compound & case & method & remark & surface-normal component of the infrared intensity per cell [km/mol] \\
\hline
a-SiO$_2$ with 4.1 surface OH sites per nm² & band of the Si-O stretch of O bonded to Hf and Si (mixed with the Si-O stretch of OH bonded to Si; the lower in wavenumber of 2 such; one mode per cell) at the reacting site before the step (O)2Hf(NEtMe)2* + H2O → (O)2Hf(NEtMe)(OH)* + HNEtMe (earlier: Hf(NEtMe)4 binds at O-H and loses NEtMe as HNEtMe, then the grafted group loses NEtMe as HNEtMe to another O-H), 1.5 nm² surface cell & rev-vdW-DF2 & not checked against measurements; one small patch, and a learned potential made the glass & 52 \\